Relaxed structures from a DFT study of a Ga vacancy near the interface of pseudomorphic Al0.25Ga0.75N on GaN(0001)

They can include metastable forms and reference structures, such as a clean host or a free molecule. Learned potentials proposed many of the starting structures, and made any amorphous part.

A periodic cell (Al20Ga139N160, charge -3), relaxed in r2SCAN:
319
Lattice="12.7344 0 0 0 11.0283 0 0 0 25.7721" pbc="T T T"
N 3.188 1.846 0.65
N 6.366 1.839 0.717
N 9.544 1.846 0.651
N 12.733 1.837 0.7
N 1.598 4.591 0.698
N 4.779 4.596 0.716
N 7.953 4.597 0.716
N 11.134 4.591 0.698
N 12.733 7.339 0.67
N 3.182 7.354 0.717
N 6.366 7.357 0.674
N 9.55 7.354 0.717
N 1.586 10.097 0.696
N 4.769 10.112 0.721
N 7.963 10.112 0.721
N 11.145 10.097 0.696
Ga 1.58 0.927 1.409
Ga 4.752 0.933 1.369
Ga 7.98 0.933 1.369
Ga 11.151 0.927 1.409
Ga 3.172 3.663 1.354
Ga 6.366 3.674 1.367
Ga 9.559 3.663 1.354
Ga 12.733 3.654 1.424
Ga 1.582 6.418 1.368
Ga 4.775 6.438 1.355
Ga 7.956 6.438 1.355
Ga 11.15 6.418 1.368
Ga 3.166 9.198 1.381
Ga 6.366 9.194 1.359
Ga 9.565 9.199 1.381
Ga 12.733 9.182 1.356
N 1.738 0.831 3.245
N 10.993 0.831 3.245
N 4.797 0.935 3.311
N 7.934 0.935 3.311
N 3.191 3.679 3.3
N 6.366 3.682 3.313
N 9.54 3.679 3.3
N 12.733 3.839 3.26
N 4.786 6.427 3.305
N 7.945 6.427 3.305
N 1.614 6.453 3.31
N 11.117 6.453 3.31
N 3.202 9.164 3.317
N 6.366 9.192 3.308
N 9.53 9.164 3.317
N 12.733 9.173 3.3
Ga 3.13 1.824 3.927
Ga 6.366 1.84 3.941
Ga 9.601 1.825 3.927
Ga 1.556 4.564 3.925
Ga 4.765 4.587 3.936
Ga 7.966 4.587 3.936
Ga 11.176 4.564 3.924
Ga 12.733 7.343 3.928
Ga 3.188 7.351 3.939
Ga 6.366 7.356 3.938
Ga 9.543 7.351 3.939
Ga 4.762 10.127 3.926
Ga 7.97 10.127 3.926
Ga 1.577 10.152 3.921
Ga 11.155 10.152 3.921
N 3.192 1.841 5.9
N 6.366 1.841 5.907
N 9.54 1.841 5.9
N 1.599 4.604 5.9
N 4.776 4.595 5.902
N 7.956 4.595 5.902
N 11.132 4.604 5.9
N 3.19 7.351 5.905
N 6.366 7.353 5.901
N 9.541 7.351 5.906
N 12.733 7.35 5.899
N 1.595 10.098 5.897
N 4.776 10.112 5.897
N 7.956 10.112 5.897
N 11.137 10.098 5.897
N 12.733 1.838 6.144
Ga 1.563 0.932 6.478
Ga 4.766 0.926 6.516
Ga 7.965 0.926 6.516
Ga 11.168 0.932 6.479
Ga 12.733 3.647 6.478
Ga 3.169 3.67 6.514
Ga 6.366 3.676 6.522
Ga 9.562 3.67 6.514
Ga 1.589 6.427 6.513
Ga 4.772 6.43 6.522
Ga 7.959 6.431 6.522
Ga 11.142 6.428 6.513
Ga 3.176 9.195 6.514
Ga 6.366 9.197 6.515
Ga 9.555 9.195 6.514
Ga 12.733 9.198 6.509
N 1.623 0.899 8.507
N 4.78 0.919 8.489
N 7.951 0.919 8.489
N 11.108 0.899 8.507
N 3.184 3.677 8.491
N 6.366 3.677 8.494
N 9.547 3.677 8.491
N 12.733 3.715 8.51
N 1.595 6.44 8.489
N 4.777 6.431 8.491
N 7.954 6.431 8.491
N 11.136 6.44 8.489
N 3.189 9.185 8.491
N 6.366 9.19 8.486
N 9.542 9.185 8.49
N 12.733 9.19 8.488
Ga 12.733 1.837 9.005
Ga 3.181 1.834 9.106
Ga 6.366 1.835 9.108
Ga 9.551 1.834 9.106
Ga 1.587 4.599 9.107
Ga 4.77 4.592 9.109
Ga 7.962 4.592 9.109
Ga 11.144 4.599 9.107
Ga 3.183 7.352 9.106
Ga 6.366 7.353 9.106
Ga 9.549 7.352 9.106
Ga 12.733 7.355 9.1
Ga 1.592 10.111 9.106
Ga 4.774 10.112 9.105
Ga 7.958 10.112 9.105
Ga 11.139 10.111 9.106
N 12.733 1.835 11.043
N 3.188 1.841 11.079
N 6.366 1.836 11.08
N 9.543 1.841 11.079
N 1.599 4.6 11.084
N 4.774 4.598 11.079
N 7.957 4.598 11.079
N 11.132 4.6 11.084
N 3.185 7.349 11.078
N 9.547 7.349 11.078
N 12.733 7.35 11.072
N 6.366 7.353 11.073
N 1.589 10.103 11.083
N 4.777 10.111 11.078
N 7.954 10.111 11.078
N 11.143 10.103 11.083
Ga 1.583 0.924 11.678
Ga 4.771 0.92 11.703
Ga 7.96 0.921 11.703
Ga 11.149 0.924 11.678
Ga 3.182 3.675 11.703
Ga 6.366 3.676 11.692
Ga 9.549 3.675 11.703
Ga 12.733 3.666 11.667
Ga 1.589 6.433 11.701
Ga 4.775 6.434 11.702
Ga 7.956 6.434 11.702
Ga 11.143 6.434 11.701
Ga 3.182 9.191 11.691
Ga 6.366 9.19 11.702
Ga 9.55 9.191 11.691
Ga 12.733 9.186 11.701
N 6.365 3.676 13.649
N 12.733 3.675 13.636
N 3.184 9.189 13.649
N 9.547 9.189 13.649
N 1.621 0.937 13.662
N 4.744 0.935 13.673
N 7.987 0.936 13.673
N 11.11 0.937 13.662
N 3.184 3.641 13.674
N 9.547 3.641 13.674
N 1.559 6.452 13.672
N 4.806 6.451 13.672
N 7.926 6.451 13.672
N 11.172 6.452 13.672
N 6.365 9.153 13.672
N 12.733 9.153 13.673
Al 3.18 1.837 14.262
Ga 6.366 1.838 14.28
Al 9.552 1.837 14.262
Ga 12.733 1.838 14.268
Ga 1.587 4.593 14.273
Ga 4.774 4.595 14.28
Ga 7.957 4.594 14.28
Ga 11.144 4.593 14.273
Ga 3.182 7.352 14.279
Al 6.366 7.352 14.268
Ga 9.55 7.352 14.279
Al 12.733 7.353 14.267
Ga 1.59 10.112 14.273
Ga 4.774 10.108 14.28
Ga 7.957 10.109 14.28
Ga 11.141 10.112 14.273
N 3.182 1.837 16.161
N 9.549 1.837 16.161
N 6.366 1.874 16.24
N 12.733 1.873 16.233
N 1.559 4.576 16.235
N 4.806 4.577 16.241
N 7.926 4.577 16.241
N 11.172 4.576 16.235
N 3.183 7.387 16.24
N 6.366 7.352 16.165
N 9.549 7.387 16.24
N 12.733 7.351 16.164
N 1.622 10.091 16.236
N 4.743 10.09 16.24
N 7.988 10.091 16.24
N 11.109 10.091 16.236
Ga 1.596 0.922 16.839
Ga 4.767 0.922 16.842
Ga 7.964 0.922 16.843
Ga 11.136 0.922 16.839
Ga 3.181 3.668 16.84
Al 6.366 3.676 16.84
Ga 9.55 3.668 16.84
Al 12.733 3.675 16.834
Ga 1.584 6.435 16.841
Ga 4.78 6.436 16.845
Ga 7.951 6.436 16.845
Ga 11.147 6.435 16.841
Al 3.182 9.19 16.838
Ga 6.366 9.183 16.845
Al 9.55 9.19 16.838
Ga 12.733 9.184 16.84
N 6.365 3.675 18.729
N 12.733 3.675 18.723
N 3.182 9.189 18.727
N 9.549 9.189 18.727
N 1.624 0.937 18.793
N 4.741 0.937 18.797
N 7.99 0.937 18.797
N 11.107 0.937 18.793
N 3.183 3.637 18.795
N 9.549 3.637 18.795
N 1.558 6.452 18.795
N 4.808 6.452 18.799
N 7.923 6.452 18.799
N 11.174 6.452 18.795
N 6.365 9.15 18.799
N 12.733 9.151 18.794
Al 3.182 1.837 19.406
Ga 6.366 1.844 19.412
Al 9.55 1.837 19.406
Ga 12.733 1.844 19.407
Ga 1.584 4.591 19.408
Ga 4.78 4.591 19.411
Ga 7.951 4.591 19.411
Ga 11.147 4.591 19.408
Ga 3.182 7.358 19.411
Al 6.366 7.352 19.412
Ga 9.55 7.358 19.411
Al 12.733 7.351 19.405
Ga 1.596 10.105 19.409
Ga 4.768 10.105 19.412
Ga 7.964 10.105 19.412
Ga 11.135 10.105 19.409
N 3.183 1.837 21.286
N 9.549 1.837 21.286
N -0.001 7.35 21.285
N 6.366 7.352 21.294
N 6.366 1.876 21.36
N 12.733 1.875 21.352
N 1.557 4.575 21.355
N 4.808 4.576 21.36
N 7.923 4.576 21.36
N 11.174 4.575 21.355
N 3.183 7.389 21.36
N 9.549 7.389 21.36
N 1.624 10.088 21.356
N 4.742 10.089 21.36
N 7.99 10.089 21.36
N 11.107 10.088 21.356
Ga 1.596 0.922 21.979
Ga 4.766 0.923 21.982
Ga 7.965 0.923 21.982
Ga 11.135 0.922 21.979
Ga 3.182 3.667 21.978
Al 6.366 3.675 21.981
Ga 9.55 3.667 21.978
Al 12.733 3.674 21.976
Ga 1.582 6.436 21.981
Ga 4.78 6.437 21.985
Ga 7.951 6.437 21.985
Ga 11.149 6.436 21.981
Al 3.182 9.189 21.98
Ga 6.366 9.183 21.986
Al 9.549 9.189 21.98
Ga 12.733 9.179 21.978
N 1.626 0.937 23.914
N 4.74 0.937 23.922
N 7.991 0.938 23.922
N 11.105 0.937 23.914
N 3.184 3.635 23.914
N 9.547 3.635 23.914
N 6.365 3.675 23.863
N 12.733 3.675 23.851
N 1.555 6.453 23.921
N 4.809 6.453 23.928
N 7.922 6.453 23.928
N 11.176 6.453 23.921
N 12.733 9.144 23.914
N 3.185 9.188 23.859
N 6.366 9.151 23.93
N 9.546 9.188 23.859
Ga 1.591 10.107 24.549
Ga 11.14 10.107 24.549
Al 3.179 1.838 24.553
Ga 6.366 1.841 24.555
Al 9.553 1.838 24.553
Ga 12.733 1.843 24.56
Ga 1.583 4.588 24.55
Ga 4.775 4.589 24.55
Ga 7.956 4.589 24.55
Ga 11.148 4.588 24.55
Al 12.733 7.35 24.558
Ga 3.178 7.358 24.554
Al 6.366 7.353 24.558
Ga 9.554 7.358 24.554
Ga 4.765 10.108 24.555
Ga 7.966 10.108 24.555

A periodic cell (Al20Ga139N160, charge -2, net moment 1 μB), relaxed in r2SCAN:
319
Lattice="12.7344 0 0 0 11.0283 0 0 0 25.7721" pbc="T T T"
N 9.542 1.845 0.649
N 3.181 1.844 0.655
N 6.363 1.84 0.716
N 12.724 1.842 0.699
N 1.597 4.595 0.695
N 4.777 4.598 0.715
N 7.953 4.596 0.714
N 11.134 4.591 0.696
N 12.732 7.343 0.669
N 3.18 7.358 0.716
N 6.365 7.357 0.671
N 9.548 7.353 0.715
N 1.585 10.104 0.701
N 4.768 10.113 0.719
N 7.96 10.112 0.718
N 11.142 10.096 0.694
Ga 1.567 0.936 1.324
Ga 3.173 3.673 1.347
Ga 9.556 3.664 1.35
Ga 4.776 6.441 1.349
Ga 12.724 9.181 1.348
Ga 4.758 0.931 1.352
Ga 7.976 0.931 1.361
Ga 11.136 0.921 1.393
Ga 6.366 3.677 1.362
Ga 12.732 3.67 1.409
Ga 1.58 6.423 1.36
Ga 7.955 6.436 1.351
Ga 11.146 6.419 1.361
Ga 3.17 9.197 1.364
Ga 6.367 9.192 1.352
Ga 9.559 9.194 1.373
N 1.786 0.809 3.218
N 11.008 0.827 3.24
N 4.769 0.933 3.304
N 7.933 0.931 3.306
N 3.191 3.69 3.298
N 6.362 3.683 3.309
N 9.544 3.674 3.296
N 0.016 3.817 3.255
N 4.779 6.442 3.301
N 7.943 6.425 3.302
N 11.121 6.44 3.306
N 1.61 6.461 3.305
N 3.182 9.197 3.311
N 6.358 9.194 3.303
N 9.525 9.159 3.313
N 12.722 9.174 3.297
Ga 6.365 1.844 3.941
Ga 9.605 1.825 3.929
Ga 1.558 4.58 3.93
Ga 4.771 4.603 3.938
Ga 7.969 4.585 3.936
Ga 11.181 4.55 3.926
Ga 9.543 7.342 3.94
Ga 12.724 7.336 3.932
Ga 3.182 7.359 3.941
Ga 6.368 7.357 3.94
Ga 4.767 10.123 3.936
Ga 7.966 10.122 3.928
Ga 11.136 10.14 3.927
Ga 3.175 1.875 3.963
Ga 1.554 10.094 3.957
N 3.191 1.842 5.906
N 6.365 1.84 5.9
N 9.546 1.837 5.896
N 1.6 4.605 5.897
N 4.776 4.598 5.898
N 7.958 4.593 5.897
N 11.139 4.596 5.895
N 9.544 7.347 5.902
N 3.188 7.356 5.901
N 6.367 7.354 5.898
N 12.733 7.35 5.896
N 1.592 10.1 5.903
N 4.775 10.113 5.897
N 7.955 10.111 5.894
N 11.136 10.097 5.895
N 0.013 1.829 6.071
Ga 1.562 0.933 6.511
Ga 4.772 0.924 6.528
Ga 7.969 0.924 6.517
Ga 11.18 0.934 6.48
Ga 0.003 3.634 6.48
Ga 3.172 3.68 6.527
Ga 6.368 3.676 6.525
Ga 9.564 3.668 6.516
Ga 1.588 6.429 6.52
Ga 4.774 6.434 6.526
Ga 7.96 6.428 6.524
Ga 11.142 6.421 6.516
Ga 3.179 9.194 6.527
Ga 6.368 9.195 6.521
Ga 9.554 9.192 6.518
Ga 12.724 9.193 6.522
N 1.62 0.902 8.511
N 4.78 0.919 8.49
N 7.954 0.918 8.485
N 11.12 0.904 8.498
N 0.001 3.702 8.501
N 3.185 3.677 8.492
N 6.366 3.676 8.491
N 9.549 3.676 8.487
N 1.595 6.439 8.487
N 4.777 6.432 8.488
N 7.955 6.43 8.488
N 11.138 6.437 8.486
N -0.001 9.189 8.49
N 3.188 9.186 8.492
N 6.366 9.19 8.486
N 9.544 9.185 8.489
Ga -0.001 1.836 9.043
Ga 3.183 1.835 9.116
Ga 6.369 1.836 9.113
Ga 9.555 1.833 9.106
Ga 1.586 4.597 9.111
Ga 4.773 4.594 9.114
Ga 7.964 4.592 9.111
Ga 11.146 4.595 9.108
Ga 3.183 7.35 9.113
Ga 6.367 7.352 9.111
Ga 9.55 7.35 9.109
Ga 12.732 7.352 9.107
Ga 1.592 10.109 9.117
Ga 4.776 10.111 9.113
Ga 7.959 10.111 9.109
Ga 11.139 10.113 9.11
N 0 1.834 11.054
N 3.189 1.84 11.081
N 6.367 1.835 11.079
N 9.546 1.839 11.075
N 1.598 4.599 11.082
N 4.775 4.597 11.079
N 7.959 4.596 11.078
N 11.135 4.598 11.08
N -0.001 7.349 11.072
N 3.185 7.349 11.079
N 9.548 7.349 11.077
N 6.367 7.353 11.072
N 1.589 10.103 11.085
N 4.778 10.11 11.079
N 7.955 10.11 11.076
N 11.143 10.104 11.081
Ga 1.586 0.923 11.691
Ga 4.774 0.92 11.709
Ga 7.962 0.92 11.706
Ga 11.146 0.922 11.689
Ga -0.001 3.668 11.677
Ga 3.183 3.675 11.708
Ga 6.367 3.675 11.696
Ga 9.55 3.673 11.704
Ga 1.589 6.433 11.706
Ga 4.777 6.434 11.707
Ga 7.957 6.433 11.705
Ga 11.143 6.432 11.704
Ga 3.183 9.19 11.697
Ga 6.367 9.189 11.706
Ga 9.55 9.19 11.694
Ga 12.732 9.185 11.706
N -0.001 3.675 13.64
N 6.366 3.675 13.649
N 9.548 9.189 13.649
N 1.622 0.937 13.666
N 4.745 0.935 13.675
N 7.988 0.936 13.673
N 11.111 0.937 13.665
N 3.184 3.641 13.675
N 9.548 3.64 13.673
N 1.56 6.452 13.674
N 4.806 6.451 13.673
N 7.926 6.45 13.672
N 11.172 6.452 13.673
N 3.184 9.189 13.651
N 6.366 9.153 13.673
N 12.733 9.153 13.674
Ga -0.001 1.838 14.274
Al 3.181 1.837 14.267
Ga 6.367 1.838 14.283
Al 9.552 1.837 14.266
Ga 1.589 4.593 14.278
Ga 4.775 4.594 14.284
Ga 7.958 4.594 14.283
Ga 11.143 4.593 14.277
Al -0.001 7.352 14.27
Ga 3.182 7.352 14.283
Al 6.367 7.352 14.271
Ga 9.55 7.352 14.282
Ga 1.591 10.111 14.278
Ga 4.775 10.108 14.284
Ga 7.958 10.108 14.283
Ga 11.141 10.111 14.277
N 3.183 1.837 16.165
N 9.549 1.837 16.163
N 6.366 1.874 16.242
N 12.733 1.873 16.237
N 1.559 4.576 16.239
N 4.806 4.577 16.243
N 7.926 4.577 16.242
N 11.172 4.577 16.238
N -0.001 7.351 16.166
N 3.183 7.387 16.242
N 6.366 7.352 16.167
N 9.549 7.387 16.241
N 1.622 10.091 16.239
N 4.744 10.091 16.243
N 7.988 10.091 16.242
N 11.11 10.091 16.239
Ga 1.596 0.922 16.842
Ga 4.768 0.922 16.845
Ga 7.964 0.922 16.844
Ga 11.136 0.922 16.841
Ga 3.182 3.668 16.843
Al 6.366 3.676 16.841
Ga 9.55 3.668 16.842
Al 12.733 3.675 16.837
Ga 1.584 6.435 16.843
Ga 4.78 6.437 16.846
Ga 7.952 6.436 16.845
Ga 11.147 6.435 16.842
Al 3.182 9.19 16.84
Ga 6.366 9.183 16.846
Al 9.55 9.19 16.839
Ga 12.733 9.183 16.842
N 6.365 3.676 18.731
N 12.732 3.676 18.727
N 3.182 9.19 18.731
N 9.548 9.19 18.729
N 1.623 0.938 18.797
N 4.741 0.937 18.8
N 7.99 0.938 18.799
N 11.107 0.938 18.797
N 3.182 3.637 18.799
N 9.548 3.637 18.798
N 1.557 6.452 18.798
N 4.807 6.452 18.801
N 7.923 6.452 18.801
N 11.173 6.452 18.797
N 6.365 9.151 18.802
N 12.732 9.152 18.798
Al 3.182 1.837 19.407
Ga 6.365 1.845 19.41
Al 9.549 1.838 19.405
Ga 12.732 1.844 19.406
Ga 1.584 4.591 19.408
Ga 4.78 4.592 19.41
Ga 7.951 4.591 19.41
Ga 11.147 4.591 19.407
Ga 3.182 7.359 19.41
Al 6.366 7.352 19.411
Ga 9.549 7.358 19.41
Al 12.732 7.352 19.405
Ga 1.596 10.106 19.409
Ga 4.768 10.105 19.411
Ga 7.963 10.105 19.41
Ga 11.135 10.105 19.408
N 3.182 1.837 21.29
N 9.547 1.837 21.288
N 6.365 7.353 21.296
N 12.732 7.351 21.288
N 6.365 1.877 21.362
N 12.732 1.876 21.357
N 1.557 4.576 21.358
N 4.808 4.577 21.362
N 7.923 4.577 21.361
N 11.173 4.576 21.357
N 3.182 7.39 21.362
N 9.548 7.39 21.361
N 1.623 10.089 21.36
N 4.741 10.09 21.363
N 7.989 10.09 21.362
N 11.107 10.088 21.359
Ga 1.595 0.923 21.975
Ga 4.766 0.923 21.977
Ga 7.964 0.923 21.977
Ga 11.133 0.922 21.974
Ga 3.181 3.669 21.974
Al 6.365 3.676 21.978
Ga 9.549 3.668 21.974
Al 12.732 3.676 21.972
Ga 1.582 6.437 21.976
Ga 4.78 6.437 21.98
Ga 7.951 6.437 21.98
Ga 11.148 6.437 21.976
Al 3.181 9.19 21.977
Ga 6.365 9.183 21.981
Al 9.548 9.189 21.976
Ga 12.732 9.18 21.974
N 1.624 0.939 23.92
N 4.739 0.939 23.925
N 7.989 0.938 23.922
N 11.103 0.938 23.915
N 3.184 3.636 23.917
N 9.546 3.636 23.915
N 6.365 3.676 23.863
N 12.732 3.677 23.852
N 1.554 6.455 23.921
N 4.808 6.454 23.928
N 7.921 6.454 23.928
N 11.175 6.454 23.921
N 12.732 9.145 23.917
N 3.183 9.19 23.862
N 6.364 9.151 23.93
N 9.545 9.189 23.859
Al 3.18 1.841 24.542
Ga 6.366 1.842 24.546
Al 9.549 1.839 24.546
Ga 12.725 1.846 24.543
Ga 1.583 4.591 24.541
Ga 4.776 4.592 24.543
Ga 7.956 4.591 24.544
Ga 11.145 4.591 24.542
Ga 3.178 7.357 24.545
Ga 9.552 7.357 24.547
Ga 1.589 10.105 24.536
Ga 4.767 10.108 24.546
Ga 7.964 10.108 24.548
Ga 11.136 10.106 24.541
Al 12.731 7.349 24.552
Al 6.366 7.353 24.552

A periodic cell (Al20Ga139N160, charge -1), relaxed in r2SCAN:
319
Lattice="12.7344 0 0 0 11.0283 0 0 0 25.7721" pbc="T T T"
N 9.55 1.885 0.569
N 3.192 1.84 0.655
N 6.404 1.811 0.746
N 12.698 1.809 0.739
N 1.592 4.58 0.702
N 4.786 4.584 0.718
N 7.953 4.59 0.708
N 11.144 4.588 0.69
N 0 7.346 0.667
N 3.182 7.346 0.713
N 9.551 7.322 0.695
N 6.366 7.352 0.667
N 1.587 10.092 0.693
N 4.77 10.105 0.716
N 7.972 10.079 0.681
N 11.126 10.085 0.684
Ga 4.763 0.92 1.337
Ga 8.05 0.9 1.259
Ga 11.069 0.913 1.28
Ga 3.174 3.662 1.344
Ga 6.376 3.665 1.339
Ga 9.563 3.681 1.319
Ga 4.777 6.434 1.337
Ga 7.952 6.43 1.336
Ga 11.157 6.415 1.347
Ga 9.555 9.145 1.346
Ga 6.369 9.19 1.33
Ga 12.73 9.187 1.333
Ga 1.587 0.911 1.389
Ga 12.729 3.654 1.42
Ga 1.581 6.417 1.354
Ga 3.168 9.188 1.367
N 8.654 0.691 3.127
N 10.338 0.658 3.107
N 1.724 0.834 3.236
N 4.824 0.918 3.294
N 3.195 3.685 3.298
N 6.38 3.689 3.304
N 9.556 3.765 3.284
N 12.726 3.781 3.271
N 4.79 6.445 3.294
N 7.931 6.423 3.293
N 1.602 6.46 3.303
N 11.148 6.455 3.295
N 9.541 9.036 3.29
N 3.201 9.171 3.311
N 6.391 9.222 3.292
N 12.7 9.231 3.289
Ga 3.084 1.845 3.936
Ga 1.542 4.565 3.924
Ga 4.743 4.629 3.939
Ga 11.222 4.618 3.934
Ga 0.002 7.371 3.925
Ga 3.181 7.356 3.937
Ga 6.369 7.37 3.935
Ga 8.04 10.029 3.926
Ga 11.062 10.044 3.934
Ga 4.77 10.109 3.935
Ga 1.581 10.155 3.929
Ga 6.149 1.98 4.04
Ga 7.959 4.624 3.955
Ga 9.551 7.272 3.951
Ga 9.658 2.087 4.106
N 3.192 1.847 5.893
N 6.373 1.849 5.911
N 1.594 4.606 5.894
N 4.782 4.601 5.895
N 7.959 4.606 5.909
N 11.138 4.617 5.903
N 9.545 7.347 5.909
N 3.188 7.354 5.897
N 6.368 7.365 5.892
N 12.733 7.367 5.888
N 1.593 10.107 5.892
N 4.777 10.116 5.892
N 7.965 10.121 5.877
N 11.122 10.115 5.88
N 12.715 1.836 6.04
N 9.553 1.885 5.973
Ga 1.545 0.943 6.484
Ga 4.744 0.913 6.543
Ga 7.974 0.919 6.532
Ga 11.187 0.933 6.538
Ga 12.733 3.637 6.488
Ga 3.167 3.681 6.523
Ga 1.587 6.432 6.516
Ga 4.771 6.444 6.529
Ga 7.955 6.448 6.542
Ga 11.153 6.44 6.534
Ga 0 9.208 6.513
Ga 3.171 9.196 6.521
Ga 6.366 9.204 6.524
Ga 9.554 9.188 6.535
Ga 6.371 3.708 6.559
Ga 9.568 3.731 6.587
N 1.611 0.914 8.493
N 4.779 0.925 8.489
N 7.952 0.925 8.483
N 11.115 0.908 8.518
N 3.185 3.684 8.486
N 6.367 3.683 8.502
N 9.548 3.695 8.524
N 12.732 3.705 8.502
N 1.592 6.445 8.482
N 4.777 6.438 8.486
N 7.953 6.439 8.496
N 11.14 6.447 8.494
N 3.187 9.193 8.486
N 6.368 9.199 8.481
N 9.543 9.192 8.491
N 12.729 9.2 8.48
Ga 0.002 1.844 9.064
Ga 3.174 1.842 9.115
Ga 6.365 1.84 9.125
Ga 9.55 1.842 9.127
Ga 1.585 4.604 9.113
Ga 4.765 4.602 9.123
Ga 7.957 4.607 9.142
Ga 11.157 4.609 9.133
Ga 0.002 7.364 9.112
Ga 3.18 7.357 9.114
Ga 6.363 7.361 9.12
Ga 9.551 7.356 9.124
Ga 1.59 10.121 9.111
Ga 4.772 10.114 9.118
Ga 7.957 10.116 9.122
Ga 11.141 10.113 9.128
N 3.186 1.844 11.075
N 6.366 1.839 11.081
N 9.543 1.845 11.083
N 12.733 1.839 11.06
N 1.597 4.603 11.079
N 4.773 4.602 11.081
N 7.956 4.603 11.092
N 11.137 4.605 11.092
N 0 7.356 11.072
N 3.184 7.353 11.075
N 6.365 7.359 11.075
N 9.547 7.354 11.082
N 1.588 10.11 11.077
N 4.777 10.115 11.076
N 7.955 10.116 11.079
N 11.142 10.108 11.087
Ga 1.587 0.925 11.697
Ga 4.77 0.924 11.712
Ga 7.959 0.924 11.718
Ga 11.146 0.926 11.7
Ga 0.002 3.674 11.689
Ga 3.181 3.679 11.711
Ga 6.363 3.68 11.707
Ga 9.55 3.68 11.718
Ga 1.589 6.437 11.709
Ga 4.774 6.439 11.713
Ga 7.955 6.441 11.718
Ga 11.145 6.44 11.715
Ga 0.001 9.191 11.713
Ga 3.18 9.194 11.698
Ga 6.364 9.194 11.714
Ga 9.549 9.194 11.705
N 0 3.677 13.645
N 3.183 9.191 13.648
N 1.622 0.939 13.667
N 4.743 0.938 13.674
N 7.987 0.938 13.678
N 11.11 0.939 13.669
N 3.183 3.642 13.674
N 9.548 3.643 13.679
N 6.364 3.677 13.654
N 1.56 6.454 13.673
N 4.805 6.453 13.674
N 7.925 6.454 13.678
N 11.172 6.455 13.677
N -0.001 9.156 13.675
N 6.365 9.156 13.675
N 9.547 9.192 13.653
Ga 0 1.839 14.28
Al 3.181 1.839 14.271
Ga 6.364 1.839 14.289
Al 9.551 1.839 14.273
Ga 1.59 4.596 14.283
Ga 4.772 4.597 14.288
Ga 7.957 4.596 14.289
Ga 11.144 4.596 14.283
Al 0 7.354 14.274
Ga 3.182 7.354 14.286
Al 6.364 7.354 14.276
Ga 9.55 7.354 14.288
Ga 1.591 10.113 14.282
Ga 4.772 10.11 14.287
Ga 7.957 10.11 14.289
Ga 11.142 10.112 14.283
N 3.183 1.837 16.166
N 9.55 1.837 16.167
N 0 1.872 16.239
N 6.365 1.873 16.245
N 1.56 4.576 16.241
N 4.804 4.577 16.244
N 7.926 4.576 16.245
N 11.173 4.576 16.241
N 0 7.351 16.168
N 3.183 7.388 16.243
N 6.365 7.352 16.169
N 9.549 7.387 16.244
N 1.623 10.091 16.241
N 4.742 10.091 16.244
N 7.988 10.09 16.245
N 11.11 10.09 16.241
Ga 1.597 0.922 16.844
Ga 4.766 0.922 16.847
Ga 7.964 0.922 16.846
Ga 11.137 0.922 16.843
Al 0 3.674 16.838
Ga 3.182 3.667 16.847
Al 6.364 3.675 16.842
Ga 9.55 3.668 16.844
Ga 1.585 6.435 16.845
Ga 4.779 6.436 16.848
Ga 7.951 6.436 16.846
Ga 11.149 6.435 16.843
Ga 0 9.183 16.843
Al 3.182 9.189 16.842
Ga 6.364 9.182 16.847
Al 9.55 9.189 16.84
N 0.001 3.672 18.727
N 6.364 3.672 18.731
N 3.182 9.187 18.733
N 9.549 9.186 18.73
N 1.625 0.935 18.799
N 4.74 0.935 18.802
N 7.99 0.935 18.801
N 11.109 0.935 18.798
N 3.183 3.634 18.803
N 9.549 3.636 18.8
N 1.559 6.448 18.8
N 4.806 6.448 18.803
N 7.923 6.45 18.8
N 11.176 6.449 18.797
N 0.001 9.149 18.798
N 6.364 9.148 18.802
Ga 0.001 1.842 19.404
Al 3.182 1.834 19.41
Ga 6.364 1.842 19.407
Al 9.55 1.834 19.403
Ga 1.585 4.588 19.409
Ga 4.779 4.588 19.411
Ga 7.949 4.589 19.404
Ga 11.151 4.589 19.402
Al 0.001 7.349 19.403
Al 6.364 7.348 19.407
Ga 3.182 7.355 19.41
Ga 9.55 7.353 19.404
Ga 1.597 10.104 19.409
Ga 4.767 10.103 19.409
Ga 7.963 10.101 19.404
Ga 11.137 10.102 19.402
N 3.183 1.832 21.296
N 9.55 1.833 21.288
N 0.002 7.346 21.287
N 6.364 7.346 21.293
N 0.002 1.871 21.355
N 6.364 1.871 21.361
N 1.558 4.57 21.362
N 4.808 4.57 21.366
N 7.919 4.572 21.357
N 11.181 4.571 21.354
N 3.183 7.385 21.364
N 9.55 7.38 21.356
N 1.625 10.086 21.362
N 4.74 10.087 21.364
N 7.989 10.081 21.358
N 11.109 10.082 21.354
Ga 1.595 0.919 21.978
Ga 4.768 0.918 21.977
Ga 7.962 0.915 21.959
Ga 11.141 0.915 21.959
Al 0.001 3.667 21.973
Ga 3.182 3.663 21.974
Al 6.365 3.668 21.975
Ga 9.551 3.672 21.951
Ga 1.584 6.43 21.974
Ga 4.779 6.431 21.976
Ga 7.949 6.431 21.968
Ga 11.153 6.431 21.967
Ga 0.001 9.174 21.967
Al 3.182 9.184 21.974
Ga 6.362 9.176 21.969
Al 9.551 9.18 21.96
N 9.551 9.171 23.844
N 1.623 0.935 23.928
N 4.745 0.933 23.933
N 7.992 0.925 23.91
N 11.11 0.926 23.905
N 3.184 3.63 23.921
N 9.549 3.647 23.892
N 0 3.66 23.86
N 6.367 3.662 23.87
N 1.556 6.445 23.923
N 4.809 6.444 23.929
N 7.919 6.446 23.92
N 11.182 6.446 23.914
N 0 9.139 23.913
N 6.36 9.14 23.92
N 3.184 9.182 23.86
Al 3.181 1.834 24.546
Ga 6.376 1.827 24.541
Al 9.554 1.849 24.478
Ga 1.584 4.582 24.542
Ga 4.775 4.583 24.538
Ga 7.957 4.587 24.527
Ga 11.152 4.585 24.53
Al 0.001 7.345 24.544
Ga 3.178 7.35 24.54
Al 6.364 7.345 24.541
Ga 9.555 7.339 24.525
Ga 1.593 10.099 24.535
Ga 4.766 10.099 24.538
Ga 7.967 10.085 24.509
Ga 11.137 10.091 24.514
Ga 12.727 1.831 24.558
